Calculated properties

Task: estimate the BEEF-vdW result for TiPtNiHg (I-4m2).
Answer: DOS near E$_{F}$ (about ±0.2 eV) 1.022 states/eV per atom and mean magnitude of the group velocity on the Fermi surface 1.404 10⁵ m/s

Q: What does DFT (LDA) give for WMoRuNi (Pmm2) (+1.6% uniaxial strain along [010])?
A: The DOS near E$_{F}$ (about ±0.2 eV) is 0.985 states/eV per atom and the mean magnitude of the group velocity on the Fermi surface is 3.463 10⁵ m/s.

Q: What does SevenNet-0 (machine-learned potential) give for Pt$_{2}$Ni (C2/m)?
A: The mean atomic volume is 14.2 A^3/atom.

Q: What does mBEEF give for La2Co4GeSb3 (P-4m2)?
A: The DOS near E$_{F}$ (about ±0.2 eV) is 0.640 states/eV per atom, the spin polarisation in the vicinity of the Fermi level is -6.55 % and the maximum local spin moment is 1.025 μ_B.